transition-state theory on rev-vdW-DF2//r2SCAN+rVV10 run on amorphous SiO2 with 4.1 OH per nm², tris(methylcyclopentadienyl)yttrium adsorbed on a full inhibitor layer of (dimethylamino)trimethylsilane (bound by SiMe3(NMe2) + H* → SiC3H9* + C2H7N; 2.8 per nm²), 1.45 nm² cell (remark: not checked against measurements; one patch of a glass that a learned potential made; the slab has a lower form; with estimated vibrations) finished: Arrhenius activation energy of molecular desorption (250 °C) = 0.57 eV, log10 of the rate constant of molecular desorption in s⁻¹ (150 °C) = 11.4, log10 of the rate constant of molecular desorption in s⁻¹ (250 °C) = 12.7
transition-state theory on r2SCAN+rVV10 run on clean TiN(100), Mo(CO)6 adsorbed on a full inhibitor layer of trichloro(propyl)silane (bound by Si(nPr)Cl3 → SiC3H7Cl2* + Cl*; 1.7 per nm²), less one molecule per cell,, 1.78 nm² of surface per supercell (remark: not checked against measurements; its electronic state is in doubt; with estimated vibrations) finished: Arrhenius activation energy of molecular desorption (250 °C) = 1.31 eV, log10 of the prefactor of molecular desorption in s⁻¹ (250 °C) = 18.9, log10 of the rate constant of molecular desorption in s⁻¹ (150 °C) = 3.3, log10 of the rate constant of molecular desorption in s⁻¹ (250 °C) = 6.3, log10 of the rate constant of molecular desorption in s⁻¹ (350 °C) = 8.3
transition-state theory on r2SCAN+rVV10 run on amorphous Al₂O₃ film surface with an areal OH density of 7.2/nm², (cyclopentadienyl)indium adsorbed on a full inhibitor layer of aniline (bound by aniline + OH* → C6H6N* + H2O; 4.5 per nm²), less one molecule per cell,, 1.11 nm² of surface per supercell (remark: not checked against measurements; one patch of a glass that a learned potential made; the slab has a lower form; with estimated vibrations) finished: Arrhenius activation energy of molecular desorption (250 °C) = 0.34 eV, log10 of the prefactor of molecular desorption in s⁻¹ (250 °C) = 16.1, log10 of the rate constant of molecular desorption in s⁻¹ (150 °C) = 12.0, log10 of the rate constant of molecular desorption in s⁻¹ (250 °C) = 12.8
transition-state theory on optB88-vdW//r2SCAN+rVV10 run on bare Ru(0001) surface, bis(acetylacetonato)dicarbonylruthenium adsorbed on a full inhibitor layer of bis(dimethylamino)dimethylsilane (bound by SiMe2(NMe2)2 → SiC6H17N2* + ½ H2; 1.9 per nm²), 1.57 nm² of surface per supercell (remark: not checked against measurements; with estimated vibrations) finished: Arrhenius activation energy of molecular desorption (250 °C) = 0.86 eV, log10 of the rate constant of molecular desorption in s⁻¹ (150 °C) = 8.5, log10 of the rate constant of molecular desorption in s⁻¹ (250 °C) = 10.5, log10 of the rate constant of molecular desorption in s⁻¹ (350 °C) = 11.8
transition-state theory on ωB97M-V//r2SCAN+rVV10 run on aminated m-HfO₂(001) with 3.8 bridging NH₂/nm² and 3.8 bridging OH/nm², HfCl4 adsorbed on a full inhibitor layer of aniline (bound by aniline + NH2* → C6H6N* + NH3; 3.8 per nm²), 1.06 nm² of surface per supercell (remark: not checked against measurements; the slab has a lower form; with estimated vibrations) finished: Arrhenius activation energy of molecular desorption (250 °C) = 1.23 eV, log10 of the rate constant of molecular desorption in s⁻¹ (150 °C) = 3.1, log10 of the rate constant of molecular desorption in s⁻¹ (250 °C) = 5.9, log10 of the rate constant of molecular desorption in s⁻¹ (350 °C) = 7.8
transition-state theory on r2SCAN+rVV10 run on Mo(110) surface covered by half a monolayer of oxygen on triply coordinated sites in a (2×1) pattern, tricarbonyl(trimethylenemethane)ruthenium adsorbed, 1.12 nm² of surface per supercell (remark: not checked against measurements; a lower, reacted state exists) finished: Arrhenius activation energy of molecular desorption (250 °C) = 0.97 eV, log10 of the prefactor of molecular desorption in s⁻¹ (250 °C) = 19.0, log10 of the rate constant of molecular desorption in s⁻¹ (150 °C) = 7.4, log10 of the rate constant of molecular desorption in s⁻¹ (250 °C) = 9.7, log10 of the rate constant of molecular desorption in s⁻¹ (350 °C) = 11.1, log10 of the rate constant of molecular desorption in s⁻¹ (450 °C) = 12.2
transition-state theory on optB88-vdW//r2SCAN+rVV10 run on bare W(110) surface, AlCl3 adsorbed on a full inhibitor layer of butanethiol (bound by BuSH → C4H9S* + ½ H2; 6.1 per nm²), 1.48 nm² of surface per supercell (remark: not checked against measurements; with estimated vibrations) finished: Arrhenius activation energy of molecular desorption (250 °C) = 0.37 eV, log10 of the rate constant of molecular desorption in s⁻¹ (150 °C) = 11.6, log10 of the rate constant of molecular desorption in s⁻¹ (250 °C) = 12.5, log10 of the rate constant of molecular desorption in s⁻¹ (350 °C) = 13.0
transition-state theory on HSE06-D3(BJ)//r2SCAN+rVV10 run on hydroxylated monoclinic ZrO2(-111), with 4.5 bridging OH per nm², carrying the product of O-H* + Mo(MeCp)(CO)2(NO) → O-Mo(CO)2(NO)* + MeCpH, H2 adsorbed, 1.33 nm² of surface per supercell (remark: not checked against measurements; the reference surface relaxed to a lower form) finished: Arrhenius activation energy of molecular desorption (250 °C) = 0.01 eV, log10 of the rate constant of molecular desorption in s⁻¹ (150 °C) = 11.9, log10 of the rate constant of molecular desorption in s⁻¹ (250 °C) = 12.0, log10 of the rate constant of molecular desorption in s⁻¹ (350 °C) = 12.0, log10 of the rate constant of molecular desorption in s⁻¹ (450 °C) = 11.9